First-principles data

Task: estimate the PBE result for Fe incorporated on the vanadium sublattice in TaV4Mo (No. 216) (substitution level 1/16) (remark: doubtful: the average over energy may be far from the value at the Fermi level itself, and can even change the other way).
Answer: average DOS within approximately ±0.4 eV of the Fermi level 0.664 states/eV per atom

Q: What does rSCAN give for CoIrSi2 (Pmn21)?
A: The average DOS within approximately ±0.4 eV of the Fermi level is 0.366 states/eV per atom.

Task: estimate the r²SCAN result for TaNbC2 (P-6m2) (remark: doubtful).
Answer: average DOS within approximately ±0.4 eV of the Fermi level 0.368 states/eV per atom

Task: estimate the PBE+D3 result for Sn incorporated on the Tl sublattice in B2 MgTl (No. 221) (dopant: Sn, 12.5%).
Answer: average DOS within approximately ±0.4 eV of the Fermi level 0.433 states/eV per atom

Q: What does r²SCAN give for LiZn3 (No. 194)?
A: The average DOS within approximately ±0.4 eV of the Fermi level is 0.230 states/eV per atom.

Task: estimate the LAK result for a neutral Ni vacancy (site 2 of 2) in Ni3Fe (I4/mmm) (32-atom cell).
Answer: average DOS within approximately ±0.4 eV of the Fermi level 0.601 states/eV per atom, spin polarization around the Fermi energy -63.04 % and largest local magnetic moment (spin contribution) 3.207 μ_B

Task: estimate the WC result for Hf incorporated on the Nb sublattice (next to 6 C) in Nb2W3C2N3 (No. 156) (dopant: Hf, 25%).
Answer: average DOS within approximately ±0.4 eV of the Fermi level 0.283 states/eV per atom

Task: estimate the PBEsol result for a neutral vacancy on the Mg sublattice in MgAl2 (No. 164) (24 atoms per supercell).
Answer: average DOS within approximately ±0.4 eV of the Fermi level 0.431 states/eV per atom

Q: What does PBEsol give for Mg2Sn2As3 (No. 160)?
A: The average DOS within approximately ±0.4 eV of the Fermi level is 0.382 states/eV per atom.

Q: What does PBEsol give for Si incorporated on the Ge sublattice in YRh2Ge2 (No. 139) (dopant: Si, 25%)?
A: The average DOS within approximately ±0.4 eV of the Fermi level is 0.462 states/eV per atom.

Task: estimate the PBE result for D03 Fe3Co.
Answer: average DOS within approximately ±0.4 eV of the Fermi level 0.650 states/eV per atom, spin polarization around the Fermi energy -8.73 %, G_H 94.63 GPa, Young's modulus (Voigt–Reuss–Hill average) 243.4 GPa, largest local magnetic moment (spin contribution) 2.608 μ_B and mixing energy relative to Fe and Co in the Im-3m structure -64.70 meV per atom

Q: What does PBE give for Ru3HgC (R-3m) (remark: doubtful)?
A: The average DOS within approximately ±0.4 eV of the Fermi level is 1.156 states/eV per atom and the spin polarization around the Fermi energy is -4.04 %.

Q: What does PBEsol give for P incorporated on the S sublattice in Sc2FeO3S (No. 187) (substitution level 1/4)?
A: The average DOS within approximately ±0.4 eV of the Fermi level is 0.360 states/eV per atom, the spin polarization around the Fermi energy is -58.50 %, the total spin magnetic moment of the cell is 15.29 μ_B and the largest local magnetic moment (spin contribution) is 3.430 μ_B.

Q: What does r²SCAN give for SnPt2Se6 (No. 164)?
A: The average DOS within approximately ±0.4 eV of the Fermi level is 0.115 states/eV per atom.

Task: estimate the GFN1-xTB (tight binding) result for a neutral S-on-W antisite (next to 3 S and 3 Se) in Nb2W2S5Se3 (P3m1) (36-atom cell).
Answer: average DOS within approximately ±0.4 eV of the Fermi level 0.648 states/eV per atom

Task: estimate the r²SCAN result for a neutral W vacancy (8-fold site) in W2As3 (C2/m) (30-atom cell).
Answer: average DOS within approximately ±0.4 eV of the Fermi level 0.385 states/eV per atom

Task: estimate the LAK result for a neutral N interstitial in NbWMoSi6 (No. 44) (27 atoms per supercell).
Answer: average DOS within approximately ±0.4 eV of the Fermi level 0.193 states/eV per atom

Task: estimate the LDA result for C incorporated on the N sublattice in HfMoN2 (No. 187) (substitution level 1/18).
Answer: average DOS within approximately ±0.4 eV of the Fermi level 0.266 states/eV per atom

Q: What does rev-vdW-DF2 give for substitutional vanadium (11-fold site) in omega-Ti (substitution level 1/36)?
A: The average DOS within approximately ±0.4 eV of the Fermi level is 1.087 states/eV per atom.

Task: estimate the revPBE result for a neutral vacancy on the N sublattice (site 3 of 5) in Ta4Nb2CN5 (No. 6) (24 atoms per supercell) (remark: doubtful: the average over energy may be far from the value at the Fermi level itself, and can even change the other way).
Answer: average DOS within approximately ±0.4 eV of the Fermi level 0.150 states/eV per atom

Q: What does PBEsol give for the neutral Ni self-interstitial in LaNiSi (No. 109) (30 atoms per supercell)?
A: The average DOS within approximately ±0.4 eV of the Fermi level is 0.691 states/eV per atom.

Q: What does r²SCAN give for lautite (CuAsS) (No. 62)?
A: The average DOS within approximately ±0.4 eV of the Fermi level is 0.074 states/eV per atom.

Task: estimate the PBEsol result for Si4Ge2CSn (P3m1).
Answer: average DOS within approximately ±0.4 eV of the Fermi level 0.190 states/eV per atom and Si4Ge3Sn–Si4C3Sn mixing energy (P3m1 endmembers as reference) 236.7 meV per atom

Q: What does PBEsol give for a neutral vacancy on the Si sublattice in α-WSi2 (27-atom supercell at -3.6% (001) epitaxial strain)?
A: The average DOS within approximately ±0.4 eV of the Fermi level is 0.302 states/eV per atom.